We ran r²SCAN on C replacing O (C_O) in hexagonal La2O3 (charge-state-specific ground-state geometry) (remark: the supercell may bias an open shell's anisotropy; not checked against measurements) and found that its lowest principal elastic dipole moment at charge 0 (positive sign: defect expands the lattice) is 4.5 eV, its intermediate eigenvalue of the elastic dipole tensor in charge state 0 (positive for lattice expansion) is 4.8 eV and its maximum eigenvalue of the elastic dipole tensor Pij for q = 0 (positive = expansive) is 7.7 eV. When Cr replacing Mo (Cr_Mo) in alpha-MoSi2 is calculated with RPBE (remark: not checked against measurements), the lowest principal elastic dipole moment (positive sign: defect expands the lattice) is -5.8 eV, the middle principal value of the elastic dipole tensor Pij (positive = expands the crystal) is -5.0 eV and the largest principal value of the elastic dipole tensor (positive for lattice expansion) is -5.0 eV. We ran DD-r2SCAN on the Au interstitial (Au_i) in alpha-quartz SiO2 (charge-state-specific ground-state geometry) (remark: not checked against measurements) and found that its minimum principal component of the elastic dipole tensor, charge state +1, Fermi level at the valence band maximum (positive for expansion) is 3.4 eV, its intermediate principal value of the force dipole tensor (elastic dipole, positive for dilation of the crystal) in the +1 charge state, EF at the valence band top is 4.0 eV and its largest principal elastic dipole component, q = +1, Fermi level referenced to and set at the VBM (positive sign for lattice dilation) is 7.9 eV. When Ir on Co's site in B20 CoSi (P213) is calculated with PBEsol (remark: not checked against measurements), the lowest principal elastic dipole moment (positive sign: defect expands the lattice) is 9.2 eV, the middle principal value of the elastic dipole tensor Pij (positive = expands the crystal) is 9.2 eV and the largest principal value of the elastic dipole tensor (positive for lattice expansion) is 9.8 eV.